DFT-r2SCAN run on CaMgZn (space group P4/nmm, No. 129) finished: ρ × λ (worst axis) = 27.7 ×10⁻¹⁶ Ω m²
DFT-r2SCAN run on WFeB₃ (space group Cmcm, No. 63) finished: ρ × λ (worst axis) = 16.9 ×10⁻¹⁶ Ω m²
DFT-r2SCAN run on Y₂AuIn (space group Amm2, No. 38) finished: ρ × λ (worst axis) = 46.4 ×10⁻¹⁶ Ω m²
DFT-r2SCAN run on MnV₂Te₄ (space group C2/m, No. 12) finished: ρ × λ (worst axis) = 261 ×10⁻¹⁶ Ω m², spin polarization of the current = 100 %
DFT-r2SCAN run on Sc₃Ru₅Si₂ (space group P4/mbm, No. 127) finished: ρ × λ (worst axis) = 20.5 ×10⁻¹⁶ Ω m²
DFT-r2SCAN run on YIrB₄ (space group Cmmm, No. 65) finished: ρ × λ (worst axis) = 26.5 ×10⁻¹⁶ Ω m²
DFT-r2SCAN run on BaMgIn (space group C2/m, No. 12) finished: ρ × λ (worst axis) = 35.9 ×10⁻¹⁶ Ω m²
DFT-r2SCAN run on Pt₉Cu₂Au (space group P4/mmm, No. 123) finished: ρ × λ (worst axis) = 9.00 ×10⁻¹⁶ Ω m²
r²SCAN+rVV10 run on KOs₂O₈ (space group P1̄, No. 2) finished: ρ × λ (worst axis) = 181 ×10⁻¹⁶ Ω m², spin polarization of the current = 100 %
DFT-r2SCAN run on La2Ni3Si6 (space group Cmmm) finished: ρ × λ (worst axis) = 69.6 ×10⁻¹⁶ Ω m²
DFT-r2SCAN run on Zr₃PtAu₂Al₃ (space group P6̄2m, No. 189) finished: ρ × λ (worst axis) = 43.0 ×10⁻¹⁶ Ω m²
DFT-r2SCAN run on Ca₄In₂N (space group I4₁/amd, No. 141) finished: ρ × λ (worst axis) = 125 ×10⁻¹⁶ Ω m²
DFT-r2SCAN run on PdTi6S12 (space group C2/m) finished: ρ × λ (worst axis) = 101 ×10⁻¹⁶ Ω m²
DFT-r2SCAN run on Sc₁₂Ni₅Ga (space group Immm, No. 71) finished: ρ × λ (worst axis) = 35.6 ×10⁻¹⁶ Ω m²
DFT-r2SCAN run on MoPt2Cu (space group P4/mmm) finished: ρ × λ (worst axis) = 10.6 ×10⁻¹⁶ Ω m²
DFT-r2SCAN run on Sc₅MgPd₆ (space group Immm, No. 71) finished: ρ × λ (worst axis) = 13.2 ×10⁻¹⁶ Ω m²
DFT-r2SCAN run on Pd₇Cu₂ (space group C2/m, No. 12) finished: ρ × λ (worst axis) = 12.8 ×10⁻¹⁶ Ω m², spin polarization of the current = 13 %
DFT-r2SCAN run on ZrPdAl (space group Pnma, No. 62) finished: ρ × λ (worst axis) = 29.5 ×10⁻¹⁶ Ω m², spin polarization of the current = -20 %
r²SCAN+rVV10 run on GdThAs₂ (space group R3̄m, No. 166) finished: ρ × λ (worst axis) = 20.4 ×10⁻¹⁶ Ω m²
DFT-r2SCAN run on Ca₃IrAg (space group Fmmm, No. 69) finished: ρ × λ (worst axis) = 32.6 ×10⁻¹⁶ Ω m²
DFT-r2SCAN run on Ca₂BiIrO₆ (space group P2₁/c, No. 14) finished: ρ × λ (worst axis) = 52.5 ×10⁻¹⁶ Ω m²
DFT-r2SCAN run on ScCu₂Au₈ (space group C2/m, No. 12) finished: ρ × λ (worst axis) = 18.2 ×10⁻¹⁶ Ω m²
DFT-r2SCAN run on AgAu₃Sn₂ (space group Cmcm, No. 63) finished: ρ × λ (worst axis) = 16.7 ×10⁻¹⁶ Ω m²
DFT-r2SCAN run on Mg2RhPt (space group P4/mmm) finished: ρ × λ (worst axis) = 16.1 ×10⁻¹⁶ Ω m²